DFT results

| formula | symmetry | case | functional | remark | result |
|---|---|---|---|---|---|
| trigonal CaRhPtO6 | P312 | - | vdW-DF2 | - | total magnetic moment per atom 0.3 Bohr magnetons per atom |
| orthorhombic La2CuPtAu2Ge4 | C222 | - | DFT (PBEsol) | - | E_form -0.7 eV per atom |
| orthorhombic SiGeCl4 | Pmn21 | - | r2SCAN+D3(BJ) | without LO-TO splitting | highest-frequency Γ mode without LO–TO splitting 610 cm^-1 |
| cubic LaAlCl6 | Fm-3m | - | PBEsol+SOC | - | compression modulus 42 GPa |
| monoclinic HfTiSe4 | P2/m | - | r2SCAN+D3(BJ) | - | E_form -1.4 eV per atom |
| orthorhombic Pt2InZn | Pmmm | - | DFT (PBEsol) | - | E_form -0.5 eV per atom |
| monoclinic WMo2S2Se4 | Cm | -1.2% [010] uniaxial strain | rVV10 | without LO-TO splitting | highest-frequency Γ mode without LO–TO splitting 389 cm^-1 |
| monoclinic SrCa5P3At3 | Cm | - | rev-vdW-DF2 | - | calculated band gap Eg 1.7 eV |
| D022 TaPd3 | I4/mmm | +3% biaxial strain in the (001) plane | r2SCAN meta-GGA | - | electronic DOS in a window of about ±0.2 eV centered on the Fermi energy 0.372 states/eV per atom; mean magnitude of the group velocity on the Fermi surface 5.258 10⁵ m/s; energy difference ΔE with respect to the unstrained lattice 24.89 meV per atom; average in-plane stress (tensile positive) 8.027 GPa |
| cubic CaIr3B | Pm-3m | - | HSE06 hybrid DFT | - | Debye temperature derived from elastic moduli 410.2 K |
| TiSi3C4 | R3m | - | GFN1-xTB (tight binding) | - | C13 99.37 GPa; C33 331.7 GPa; C44 64.59 GPa; Hill-averaged Poisson ratio 0.291 |
| orthorhombic CoNi2IrAl4 | Pmmm | - | DFT-LDA | - | electronic DOS in a window of about ±0.2 eV centered on the Fermi energy 0.448 states/eV per atom |
| BiSb3Te6 | Cm | - | r2SCAN+D3(BJ) | - | max. Γ phonon freq. (computed cell) 170.1 cm^-1; mixing energy relative to Sb2Te3 and Bi2Te3 in the P-3m1 structure 1.642 meV per atom |
| monoclinic Cu2HfS3 | P21/m | - | DFT (PBEsol) | - | transverse wave speed cT in a polycrystalline solid 2.171 km/s; Debye temperature derived from elastic moduli 273.7 K |
| trigonal KAgSiF6 | P312 | cell parameters taken from RbAgSiF6 | DFT (PBEsol) | without LO-TO splitting | highest-frequency Γ mode without LO–TO splitting 678 cm^-1 |
| tetragonal BaCa4Cd | P4/mmm | biaxially strained by +1.5% in the (001) plane | HSEsol | - | electronic DOS in a window of about ±0.2 eV centered on the Fermi energy 0.892 states/eV per atom |
| tetragonal CsSr2F5 | I4/mmm | - | r2SCAN+rVV10+SOC | - | CBM effective mass 0.53 m₀ |
| Ta3Rh5 | Cmmm | - | DFT (PBEsol) | - | frequency of the lowest Γ-point optical mode (negative values denote imaginary frequencies) 101.1 cm^-1 |
| monoclinic P2Te3 | C2/m | - | r2SCAN+D3(BJ) | - | max. Γ phonon freq. (computed cell) 313.0 cm^-1 |
| rhombohedral Sr2PtAl | R3m | - | r2SCAN+rVV10 | - | calculated band gap Eg 0.0 eV |
| cubic Ca3InO | Pm-3m | - | LDA+U | - | compression modulus 60 GPa |
| rhombohedral LiIrSe2 | R-3m | - | PET-OMAD-S (machine-learned potential) | - | volume 18 Å³ per atom |
| trigonal CsRbZn2P2 | P-3m1 | - | r2SCAN meta-GGA | - | CBM effective mass 0.40 m₀ |
| orthorhombic HfNb2Mo3 | Cmmm | - | HSE06 hybrid DFT | - | E_form 0.0 eV per atom |
| rhombohedral MgCd3HgSe5 | R3m | - | DFT (PBEsol) | - | isotropic shear modulus μ (Hill approximation) 15.07 GPa; E_Hill 41.14 GPa; C11 76.32 GPa; C12 41.02 GPa; C13 35.85 GPa |
| ZrSn2Se6 | C2/m | - | HISS | - | calculated band gap Eg 1.0 eV |
| orthorhombic KCN | Pnma | - | HSE06 hybrid DFT | - | frequency of the lowest Γ-point optical mode (negative values denote imaginary frequencies) 18.05 cm^-1 |
| Hf2MoN3 | Immm | - | r2SCAN meta-GGA | - | E_form -1.4 eV per atom |
| orthorhombic Pb3O4 | Pbam | biaxially strained by -0.75% in the (100) plane | DFT (PBEsol) | - | energy difference ΔE with respect to the unstrained lattice 0.856 meV per atom; average in-plane stress (tensile positive) -1.125 GPa |
| CaO2 | Immm | -1.5% biaxial strain in the (100) plane | DFT (PBEsol) | - | frequency of the lowest Γ-point optical mode (negative values denote imaginary frequencies) 219.1 cm^-1; orientation-averaged phonon thermal conductivity at 300 K 14.49 W/(m K); mean κ_lat of the monoisotopic crystal at T = 300 K 14.63 W/(m K) |
| cubic Cs2LiSb | F-43m | - | DFT (PBEsol) | - | CBM effective mass 0.16 m₀ |
| monoclinic Sc2Se3 | C2/m | - | GAM | - | E_form -1.2 eV per atom |